Calculated properties

According to DD-r2SCANH, P substituting for S (site 1 of 4) in Bi3InS6 (space group Cmc21) (1 in 24) has a calculated gap between filled and empty levels of 0.986 eV, a net spin moment of the cell of 1 μB and a largest spin moment on one atom of 0.452 μB. According to DFT (r2SCAN), a (101̄1)-oriented V₂Pd₂C surface (space group R3̄m) (9.8 Å film) has a work function of 4.29 eV. At the DFT (r2SCAN) level, a neutral vacant sodium site in NaO (sodium peroxide) (space group Cmce) (32-atom cell) shows a net spin moment of the cell of 1 μB and a largest spin moment on one atom of 0.140 μB. At the DFT-PBEsol level, SrZnOTe (space group P6₃mc) shows a lowest optical phonon at the zone centre (negative if imaginary) of 41.34 cm⁻¹, a mean electronic relative permittivity of 6.245 and a long-wavelength refractive index (mean over directions) of 2.499. According to hybrid DFT (HSE06), a (100)-oriented slab of BaMnFeP₂ (about 8 Å thick) has a net magnetic moment of 1.26 μB/atom. At the hybrid DFT (HSE06) level, a (100)-oriented Y₅SiSe₅ surface (space group C2/m) (6.1 Å film) shows a density of states within about 0.2 eV of the Fermi level of 0.196 states/eV per atom. At the rVV10 level, a (110)-oriented slab of MoCr (about 10 Å thick, with W for the outermost Cr) shows a density of states within about 0.2 eV of the Fermi level of 0.900 states/eV per atom. At the DFT (LDA) level, Hf2ZnIn (space group P4/mmm) shows a density of states within about 0.2 eV of the Fermi level of 0.804 states/eV per atom, a shear modulus (Hill average) of 53.27 GPa, a Young's modulus (Hill average) of 139.7 GPa, an elastic constant C11 of 174.1 GPa, an elastic constant C12 of 96.01 GPa and an elastic constant C13 of 99.42 GPa. According to DFT (r2SCAN), Nb₃VMo₂Al₂ (space group C2) has a volume of 16.0 Å³/atom. At the r2SCAN+D3(BJ)-ATM level, Si substituting for Bi (next to 3 Bi) in Bi3Te2S (space group P-3m1) (1 in 18) (remark: doubtful: the moment doesn't fit the electron count, so bands are partly filled on this k-mesh) shows a calculated gap between filled and empty levels of 0.000 eV. According to DFT (r2SCAN), Sn substituting for Si (site 6 of 6) in Si2CGe (space group Pmm2) (1 in 24) has a density of states within about 0.4 eV of the Fermi level of 0.098 states/eV per atom. According to hybrid DFT (HSE06), La2PtPd5 (space group Pbam) has a density of states within about 0.4 eV of the Fermi level of 0.211 states/eV per atom. According to hybrid DFT (HSE06), the (100) surface of Cs2MgI4 (space group I4/mmm) (14.5 Å film) has a mean distance to the nearest neighbour of 3.183 Å, a distance between the film's outermost nuclei of 12.31 Å and a shortest distance between two atoms of 2.826 Å. At the DFT (r2SCAN) level, cobalt at a substitutional site (site 1 of 3) in open-framework silicon (Si24) (space group Cmcm) (1 in 60) shows a net spin moment of the cell of 1 μB and a largest spin moment on one atom of 0.988 μB. At the DFT-PBEsol level, Co₂Sn₃ (space group P6₃/mmc) (remark: without LO-TO splitting) shows a highest zone-center phonon frequency of 218 cm-1. At the rSCAN level, In₆P₅As (space group Pm) shows a calculated widest gap near the Fermi level of 0.793 eV and a calculated gap between filled and empty levels of 0.793 eV.